{"formula": "missing O atom with H added, near the boundary of amorphous SiO2 on amorphous InGaZnO4", "case": "3.3 Å into the amorphous InGaZnO4 from interface 1", "xc": "TASK", "remark": "one site in one model; the glass itself may hold the carrier; the passivant doesn't stay bonded at the defect; includes a wider rearrangement of the stack; its depth differs with its charge; the same calculation in HSE06 missed its lab check", "+3/+1 CTL referenced to the VBM of amorphous InGaZnO4 [eV]": 1.84}
{"formula": "an O vacancy with added N near the interface of amorphous Al2O3 on amorphous InGaZnO4", "case": "5.1 Å into the amorphous Al2O3 from interface 2", "xc": "HSE06", "remark": "one site in one model; this method missed its lab check", "0/-1 CTL referenced to the VBM of amorphous InGaZnO4 [eV]": 2.60}